Crystal; Symmetry; System; Theory; ΔEf [eV]
In3PAsSb; Pmm2; neutral Sb-on-As antisite (site 1 of 2), 24-atom cell, from the pure elements; PET-OMat-S (machine-learned potential); 0.34